Calculated properties

reaction in which H2O2 in water oxidizes the gallium–phosphorus bond of the GaP model cluster Ga(OH)2(H2O)-PH2, stepwise oxidation mechanism, 6 additional explicit waters, etchant concentration 1 mol/L by ωB97M-V/C-PCM//B3LYP-D4 (remark: this method missed its lab check; the change with temperature is unreliable; probably too high, as this functional overestimates saddles with a long O-O bond; the metal has fewer neighbors than in many solids, so may react far more easily than its film; the metal may hold too few waters; ωB97M-V's barriers on metals are below measured ones) => log10 of the Eyring rate per bond in s⁻¹ (80 °C, 1 mol/L of etchant) -1.2